DFT results

Within r2SCAN+rVV10, a 3-atom Co cluster on monolayer h-BN (lowest flat-lying form) is found to have a shortest Co-Co distance in the cluster of 2.22 Å, a d_min to surface N of 2.04 Å, a qB(cluster) of 0.45 e, a net spin magnetization of the cluster by Hirshfeld partitioning of 5.4 μ_B and an E_adh, frozen free-cluster reference (positive = bound) of 0.89 eV.